Simulation summary

Task: estimate the scalar-relativistic r2SCAN result for an isolated pair of neutral As and Mo atoms (lowest electronic state found, the interaction energy over the bare nuclei's repulsion) (remark: not checked against measurements).
Answer: screening function at an interatomic distance of 0.7 Å 0.0226, screening function at an interatomic distance of 0.8 Å 0.0157, screening function at an interatomic distance of 0.9 Å 0.0112, screening function at an interatomic distance of 1 Å 0.00805, screening function at an interatomic distance of 1.1 Å 0.00574 and screening function at an interatomic distance of 1.2 Å 0.00409

Task: estimate the r2SCAN with HSE06 band edges result for the point defect Ru_i in o-hafnia [Pca2_1] (growth conditions chosen to minimise the dopant's formation energy, Ru chemical potential 0 eV referenced to the element) (remark: a lower state may be missing; not checked against measurements).
Answer: E_f(q = +3, EF = E_VBM) -2.56 eV, E_f(q = +2, EF = E_VBM) -0.80 eV, E_f(q = +1, EF = E_VBM) 2.80 eV, E_f(q = 0, EF = E_VBM) 6.35 eV, E_f(q = -1, EF = E_VBM) 11.13 eV and E_f(q = -2, EF = E_VBM) 15.60 eV

Task: estimate the HSE06 on r2SCAN geometries result for a Ga atom (bonded to 4 O at 1.80 to 1.88 Å) in amorphous 2:1:2 indium-gallium-zinc oxide (defect-free, melt-quenched sample 4) (remark: such values missed their lab check; a learned potential made the glass).
Answer: C_Q (e²qQ/h) of ⁷¹Ga -15.8 MHz

Q: What does RPBE give for a Co adatom on Ir(111) (unreacted with the surface) (remark: the same calculation in r2SCAN+rVV10 missed its lab check)?
A: The −E_ads, relative to the free atom (positive for stable adsorption) is 3.43 eV.

Task: estimate the LDA result for Pca21-phase HfO2 with Ce on 6.25% of cation sites, the Ce dopants taking adjacent cation planes normal to the polar phase's c axis in succession (Hf30Ce2O64 cell at zero stress, most favorable ferroelectric switching path found without constraints in 32 formula units) (remark: not checked against measurements).
Answer: switching barrier Eb 62.4 meV per formula unit

Task: estimate the r2SCAN result for an O atom (bonded to 3 Ga; 3.72 Å from the defect) at an O vacancy holding one H (charge +1; as H on metal; the missing O was bonded to 3 Ga; nearest metals Ga at 1.7 Å, Ga at 1.8 Å, Ga at 2.4 Å, Ga at 3.0 Å and Ga at 3.1 Å) in a-Ga2O3 (remark: such values missed their lab check; a learned potential made the glass; includes a lasting rearrangement of the glass).
Answer: nuclear quadrupole coupling constant C_Q of ¹⁷O 5.10 MHz and η (EFG) 0.57

Q: What does r2SCAN+rVV10 give for Hf(OEt)4 adsorbed on amorphous SiO2 with 4.1 F per nm² (not dissociated, surface concentration 0.69E14 cm-2) (remark: one small patch, and a learned potential made the glass; the surface is metastable, as it has a lower form)?
A: The minimum Hf-O distance between adsorbate Hf and surface O is 2.29 Å, the minimum O-Si distance between adsorbate O and surface Si is 1.77 Å, the largest change in Hf-O bond length on adsorption is 0.238 Å, the largest change in C-O bond length on adsorption is 0.060 Å and the largest adsorption-induced change in C-C bond length is -0.014 Å.

Q: What does PBEsol ΔSCF on HSE06 geometries give for an O atom (bonded to 1 H at 1.00 Å and 2 Al at 1.80 to 1.83 Å; bonded to the added H; 2.0 Å into the amorphous Al2O3 from the interface) at an O vacancy with added 2 H (charge +4; 0.3 Å into the amorphous In3GaZn2O8 from the interface) in a stack of amorphous Al2O3 film on amorphous In3GaZn2O8 (remark: atoms' shifts narrowly missed their lab check; one small model of the interface; includes a wider rearrangement of the stack; the passivant doesn't stay bonded at the defect; a lower structure may be missing)?
A: The XPS binding-energy shift of O 1s from the same atom's defect-free value is 3.33 eV, the ΔEB^initial(O 1s) vs. the same atom without the defect is 2.79 eV and the contribution of final-state screening to the oxygen 1s XPS shift compared with the same atom without the defect is 0.54 eV.

Q: What does r2SCAN give for Zn-Si co-doped wurtzite Al0.75Sc0.25N with 2.08% Zn and 2.08% Si on the cation sites (σ = 0, Al34Sc12SiZnN48 SQS (one configuration), homogeneous P reversal, wurtzite → h-BN-like → inverted wurtzite) (remark: the same calculation in r2SCAN+rVV10 missed its lab check; real films switch at far lower fields)?
A: The forward intrinsic coercive field (maximum-slope estimate from the switching path) is 19.1 MV/cm and the homogeneous-switching coercive field from the path's steepest slope, backward is 18.2 MV/cm.

Task: estimate the r2SCAN-D4//ωB97X-D3(BJ) result for gaseous [GaI3]2 (name: gallium triiodide dimer) (remark: not checked against measurements; probably a little low, as the bonds to iodine come out too short).
Answer: vertical electron affinity EA_v 1.87 eV and VDE (rearranged anion) 4.16 eV

Q: What does ωB97X-D3(BJ) give for gaseous IrH(PF3)3⁻ (doublet, anion of: hydridotris(trifluorophosphine)iridium)?
A: The interatomic distance d(Ir-H) is 1.605 Å, the centre-to-ligand Ir–P distance is 2.165 Å, the narrowest H–Ir–P angle is 91 °, the widest angle at iridium between Ir–H and Ir–P bonds is 92 ° and the P-Ir-P bond angle is 120 °.

Q: What does r2SCAN give for the (V_Si + P_Si) complex in 4H-silicon carbide (at the global minimum of its migration energy profile) (remark: a rival form or path lies close; not checked against measurements)?
A: The lowest eigenvalue of the elastic dipole tensor in charge state +1, with the Fermi level at the VBM (positive for lattice expansion) is -32.8 eV, the intermediate principal component of the defect elastic dipole in charge state +1, Fermi energy at the valence-band maximum, positive for a defect that expands the host is -4.6 eV and the maximum eigenvalue of the elastic dipole tensor Pij for q = +1 and EF = E_VBM (positive = expansive) is -1.8 eV.